Computed values

According to LC-ωPBE, YScGa₂N₄ in P4mm, #99 has a calculated direct band gap of 6.421 eV.
According to GGA-PBEsol, Rb₇LiO₄ in P-43m, #215 has a V/N of 23.4 Å3/atom.
At the GGA-PBEsol level, CsKCa₂As₂ in P4mm, #99 shows a Debye temperature from elastic constants of 171.4 K.
As measured, unstrained ZnSnP2 (chalcopyrite, I-42d) has a band gap of 1.66 eV (at Γ). At the HSE level, chalcopyrite ZnSnP₂ in I-42d, #122 (under uniaxial strain of +3% in the [110] direction, other dimensions fixed) shows a calculated direct band gap of 1.453 eV.
According to PBEsol+U, KLa₂FeO₆ in R-3, #148 has a largest atomic spin magnetic moment of 2.890 μB.
According to HSE, ZrIrGa₅ in P4/mmm, #123 (remark: without LO-TO splitting) has a highest phonon wavenumber at q = 0 (without LO–TO splitting) of 252 cm-1.
According to HSE, ZnCdO₂ in P4/mmm, #123 (under uniaxial strain of +1.2% in the [001] direction) has a min. optical phonon freq. at Γ (imag. as negative) of -131.9 cm-1.
According to r²SCAN, GdZn₂Al₂ in I4/mmm, #139 has a V/N of 18.4 Å3/atom.
At the HSE level, RbNaZn2P2 in P-3m1 shows a calculated E_gap of 1.59 eV.
According to GGA-PBEsol, Mg₂Y₃Zn in P-3m1, #164 (remark: without LO-TO splitting) has a highest phonon wavenumber at q = 0 (without LO–TO splitting) of 241 cm-1.
At the PET-OMAD-S (machine-learned potential) level, PtAg₃ in Pm-3m, #221 shows a V/N of 16.1 Å3/atom.
As measured, MgTe (β, wurtzite, P63mc) at ambient pressure has a band gap of 3.49 eV (direct). At the sX-LDA level, wurtzite MgTe (external pressure of 3 GPa) shows a calculated E_gap of 3.40 eV.